First-principles data

single V atom on S-deficient freestanding monolayer 1T-PtS₂, with a closest pair of S atoms removed from the top and bottom surfaces
functional: RPBE on r²SCAN+rVV10 geometries
remark: not checked against measurements; may not be converged; the empty opening is metastable; a lower state that displaces an atom of the sheet isn't counted
energy barrier for passing through the monolayer from its lowest-energy site: 0.57 eV

one Zr atom on free-standing monolayer 1T-PtS2 with one S vacancy in the upper face
functional: rev-vdW-DF2 on r²SCAN+rVV10 geometries
remark: not checked against measurements; assumes that the spin changes freely; at its deepest site the atom has taken the place of one Pt, which it pushed off; a lower state that displaces an atom of the sheet isn't counted
energy barrier for passing through the monolayer from its lowest-energy site: 3.32 eV

one Pt atom on free-standing pristine monolayer 1T-HfSe2
functional: HSE06+rVV10 on r²SCAN+rVV10 geometries
remark: not checked against measurements
energy barrier for passing through the monolayer from its lowest-energy site: 1.70 eV

one Nb atom on free-standing monolayer 1T-SnS2 with one S vacancy in the upper face
functional: r²SCAN+rVV10
remark: not checked against measurements; may not be converged
energy barrier for passing through the monolayer from its lowest-energy site: 2.86 eV

Sb/GaS monolayer with one upper-face S monovacancy (one Sb atom, no substrate)
functional: RPBE on r²SCAN+rVV10 geometries
remark: not checked against measurements; may not be converged
energy barrier for passing through the monolayer from its lowest-energy site: 3.17 eV

single Fe atom on S-deficient freestanding monolayer 1T-SnS₂, with a closest pair of S atoms removed from the top and bottom surfaces
functional: RPBE on r²SCAN+rVV10 geometries
remark: not checked against measurements; assumes that the spin changes freely; a lower state that displaces an atom of the sheet isn't counted
energy barrier for passing through the monolayer from its lowest-energy site: 1.60 eV

one Zn atom on free-standing monolayer 1H-MoTe2 with two Te vacancies, one in each face and as close as they can be
functional: r²SCAN+rVV10
remark: not checked against measurements; the path didn't fully converge; may not be converged; assumes that the spin changes freely; leaving the opening costs more; at its deepest site the atom has taken the place of one Mo, which it pushed off
energy barrier for passing through the monolayer from its lowest-energy site: 0.75 eV

one W atom on suspended single-layer 1H-MoS₂ with two adjacent S2 double vacancies, each an empty column
functional: HSE06+rVV10 on r²SCAN+rVV10 geometries
remark: not checked against measurements; leaving the opening costs more; at its deepest site the atom has taken the place of one Mo, which it pushed off
energy barrier for passing through the monolayer from its lowest-energy site: 2.03 eV

one Bi atom on defect-free freestanding single-layer 1T-ZrS₂
functional: HSE06+rVV10 on r²SCAN+rVV10 geometries
remark: not checked against measurements; may not be converged
energy barrier for passing through the monolayer from its lowest-energy site: 3.46 eV

one V atom on free-standing monolayer 1H-WSe2 with O in place of one Se of the upper face
functional: r²SCAN+rVV10
remark: not checked against measurements; the path crosses beside the opening; assumes that the spin changes freely; a lower state that displaces an atom of the sheet isn't counted
energy barrier for passing through the monolayer from its lowest-energy site: 1.98 eV